First-principles data

r²SCAN+rVV10 gives the (001) surface of ZnPd3F8 (Cmmm) (remark: may be polar) a surface energy of 1.0 J/m². As measured, Bi2 O3 (tetragonal) has a band gap of 2.78 eV. HSE06 predicts that Bi2 O3 (I2₁3) (spin polarization neglected) has a calculated VBM–CBM gap of 3.2 eV. a hydrogen-like model (on r²SCAN+rVV10's band mass) predicts that a Zn_Ga center in orthorhombic AgGaS₂ (remark: a hydrogen-like estimate) has an EA − EV of 0.12 eV and a trap depth of the deepest defect level, relative to the nearest band edge of 0.12 eV. r²SCAN+U, scaled to measurement gives O10 Pt1 Si4 Sr1 (P4/ncc) (ion: Mn2+, site: Sr) a Mn²⁺ emission energy (r2SCAN+U) of 2.71 eV.